First-principles data

Sn_n cluster (n = 5) on silylated α-cristobalite SiO2(101) (OSiMe3 coverage 2.4 nm⁻², OH coverage 2.4 nm⁻²), most favorable adsorption geometry found, cluster unreacted with the surface
functional: rev-vdW-DF2
remark: the same calculation in r2SCAN+rVV10 missed its lab check; may include a change of the surface itself; includes a change of depth between the clusters
energy to split into supported clusters of 3 and 2 atoms: 3.67 eV